{"compound": "SnSeS", "space_group": "Pmn21", "method": "r²SCAN+rVV10", "electron effective mass [m_e]": 0.39}